At the DFT-r2SCAN level, HfZr3Sn2N2 (space group P3m1) shows a mean interband ε″ (800–2500 nm) of 32. At the DFT-r2SCAN level, LaNi2BiAs (space group P4/nmm, tetragonal) shows a mean interband ε″ (800–2500 nm) of 33. At the DFT-r2SCAN level, Sc2CuAuC (space group P4/mmm) shows a mean interband ε″ (800–2500 nm) of 14. At the DFT-r2SCAN level, FePt2 (space group Cmcm, orthorhombic) shows a mean interband ε″ (800–2500 nm) of 47. At the DFT-r2SCAN level, Hf2ZrNi9 (space group P4/mmm) shows a mean interband ε″ (800–2500 nm) of 18. According to DFT-r2SCAN, LaMgZnGa2 (space group I-4m2, tetragonal) has a mean interband ε″ (800–2500 nm) of 35. According to DFT-r2SCAN, Sc4GeCBi (space group Cmcm, orthorhombic) has a mean interband ε″ (800–2500 nm) of 17. According to DFT-r2SCAN, Zr3CS3 (space group P21/m, monoclinic) has a mean interband ε″ (800–2500 nm) of 12. According to DFT-r2SCAN, Zr5CAs3 (space group P63/mcm, hexagonal) has a mean interband ε″ (800–2500 nm) of 37. According to DFT-r2SCAN, Ba2Ga2Ge2P (space group C2/m, monoclinic) has a mean interband ε″ (800–2500 nm) of 18. At the DFT-r2SCAN level, Mn5Ru3 (space group Cmmm, orthorhombic) shows a mean interband ε″ (800–2500 nm) of 50. According to DFT-r2SCAN, Sc2Rh5ZnB2 (space group P4/mbm) has a mean interband ε″ (800–2500 nm) of 26. At the DFT-r2SCAN level, LaPdP (space group I41md, tetragonal) shows a mean interband ε″ (800–2500 nm) of 14. According to DFT-r2SCAN, YSc2AgN (space group P4/mmm) has a mean interband ε″ (800–2500 nm) of 18. According to DFT-r2SCAN, Ti2MnB2 (space group P4/mbm, tetragonal) has a mean interband ε″ (800–2500 nm) of 30. At the DFT-r2SCAN level, Ti3Fe4Al (space group P4/mmm, tetragonal) shows a mean interband ε″ (800–2500 nm) of 14.